DFT results

Compound	Space group	Case	Functional	Remark	Result
cubic Pd3TlH	Pm-3m, No. 221	holes in the valence band	r2SCAN + SOC	The undoped crystal's own electrons and holes change the coefficient by 10 μV/K or more up to 10²¹ per cm³ at 300 K, up to 10²¹ at 600 K and up to 10²¹ at 900 K, and the second set's often at heavier doping and lower temperature too. Those values hang on the overlap, and on giving electrons and holes the same relaxation time. r2SCAN can close a real gap. HSE06 gives these bands no gap	S (300 K, doping 1e+18 cm⁻³) 9 μV K⁻¹; S (300 K, doping 1e+19 cm⁻³) 9 μV K⁻¹; S (300 K, doping 1e+20 cm⁻³) 9 μV K⁻¹; S (300 K, doping 1e+21 cm⁻³) 9 μV K⁻¹
MgAlCrS4	Imma	at 600 K	r²SCAN	-	single-grain lattice thermal conductivity κl (a axis, 100 nm grain) 4.2 W m-1 K-1; phonon thermal conductivity in the b direction inside one 100 nm grain 4.9 W m-1 K-1; single-grain lattice thermal conductivity κl (c axis, 100 nm grain) 4.3 W m-1 K-1
MnCr2Se3S	Cm	-	r²SCAN	without LO-TO splitting	highest optical phonon frequency at Γ 334 cm^-1
NaY3SiS7	P63	at 300 K	r²SCAN	-	50% quantile of the κL-weighted phonon frequency distribution 47 cm^-1; 90% quantile of the κL-weighted phonon frequency distribution 128 cm^-1
SrZrN2	R-3m	-	r²SCAN	-	ωLO,max 570 cm^-1
KLiSO4	P31c	-	r²SCAN	-	highest linear electro-optical (Pockels) coefficient 1.35 pm/V; largest product of the cubed refractive index and the Pockels coefficient 4.39 pm/V; highest n³r normalized by the relative permittivity in the field direction 0.84 pm/V
lisiguangite (BiCuPtS3)	-	conduction-band electrons	r2SCAN + SOC	The undoped crystal's own electrons and holes change the coefficient by 10 μV/K or more up to 10¹⁹ per cm³ at 600 K and up to 10²⁰ at 900 K, and the second set's often at heavier doping and lower temperature too. Those values hang on the gap, and on giving electrons and holes the same relaxation time. r2SCAN usually makes a gap too narrow. HSE06 gives these bands a gap of 0.96 eV	maximum power factor divided by relaxation time at room temperature with a Seebeck coefficient magnitude of at least 100 μV/K 4.6 ×10¹⁰ W/(m K² s)
orthorhombic AgAlSeS	I212121, No. 24	holes in the valence band	HSE06 + SOC	-	S (300 K, doping 1e+18 cm⁻³) 623 μV K⁻¹; S (300 K, doping 1e+19 cm⁻³) 428 μV K⁻¹; S (300 K, doping 1e+20 cm⁻³) 255 μV K⁻¹; S (300 K, doping 1e+21 cm⁻³) 132 μV K⁻¹
Ba2ZnSe3	Pnma	-	r2SCAN+rVV10	-	average frequency weighted by the Ba partial VDOS 88 cm^-1; average frequency weighted by the Zn partial VDOS 135 cm^-1; average frequency weighted by the Se partial VDOS 126 cm^-1
rhombohedral KYTe2	R-3m, No. 166	conduction-band electrons	HSE06 + SOC	-	S (900 K, doping 1e+18 cm⁻³) -677 μV K⁻¹; S (900 K, doping 1e+19 cm⁻³) -479 μV K⁻¹; S (900 K, doping 1e+20 cm⁻³) -284 μV K⁻¹; S (900 K, doping 1e+21 cm⁻³) -116 μV K⁻¹
monoclinic KCu3Se2	C2/m, No. 12	holes in the valence band	r2SCAN + SOC	The undoped crystal's own electrons and holes change the coefficient by 10 μV/K or more up to 10¹⁹ per cm³ at 600 K and up to 10²⁰ at 900 K, and the second set's often at heavier doping and lower temperature too. Those values, of which some even have their sign reversed, hang on the gap, and on giving electrons and holes the same relaxation time. r2SCAN usually makes a gap too narrow. HSE06 gives these bands a gap of 1.02 eV	S (900 K, doping 1e+18 cm⁻³) -101 μV K⁻¹; S (900 K, doping 1e+19 cm⁻³) 50 μV K⁻¹; S (900 K, doping 1e+20 cm⁻³) 315 μV K⁻¹; S (900 K, doping 1e+21 cm⁻³) 154 μV K⁻¹
cubic ordered Mg0.75Cd0.25S	P-43m, No. 215	conduction-band electrons	HSE06 + SOC	-	S (900 K, doping 1e+18 cm⁻³) -461 μV K⁻¹; S (900 K, doping 1e+19 cm⁻³) -267 μV K⁻¹; S (900 K, doping 1e+20 cm⁻³) -104 μV K⁻¹
tetragonal Zr2Pt2GaBi	I-42d, No. 122	T/K = 600	r²SCAN	-	median mean free path of heat carriers 50 nm; median group velocity of heat-carrying phonons 2.2 km s⁻¹; median τ of heat-carrying phonons 17 ps
orthorhombic GaTeCl	Pnnm, No. 58	T/K = 300	r2SCAN+rVV10	-	third-order anharmonic force in classically sampled thermal configurations as a percent of the harmonic force 18; percentage of the inverse lifetime of heat-carrying phonons due to four-phonon collisions 15; tunnelling contribution as a percentage of thermal conductivity 3
orthorhombic Zn2AlO2N	Cmc21, No. 36	-	r²SCAN	signs depend on the cell's orientation	ionic Pockels coefficient r33 -0.32 pm/V; ionic Pockels coefficient r13 0.82 pm/V; ionic Pockels coefficient r51 0.36 pm/V; ionic Pockels coefficient r23 0.52 pm/V; ionic Pockels coefficient r42 0.28 pm/V
cubic Ba4TiP4	P-43n, No. 218	-	r2SCAN+rVV10 and r2SCAN	signs depend on the cell's orientation	piezoelectric matrix element e14 (stress-charge form) 0.12 C/m2